Simulation summary

| Formula | Case | Theory | Remark | Initial-state O 1s binding-energy shift (relative to its element's mean in the defect-free film) [eV] | Initial-state O 1s binding-energy shift (relative to the same atom without the defect) [eV] |
|---|---|---|---|---|---|
| amorphous Ga-Zn oxide (Ga:Zn = 2:1) | O atom (bonded to 3 Ga; 2.76 Å from the defect) at an O vacancy holding two H (charge +2; as one H on metal and a hydroxyl; the missing O was bonded to 2 Ga and 2 Zn; nearest metals Ga at 1.7 Å, Ga at 2.3 Å, Zn at 2.4 Å, Zn at 2.5 Å and Ga at 3.5 Å) | DFT (r2SCAN) | not checked against measurements; a learned potential made the glass; without the cell's charged background, about 0.2 eV higher per unit of positive charge; with the core hole its sign may differ | 0.95 | -0.13 |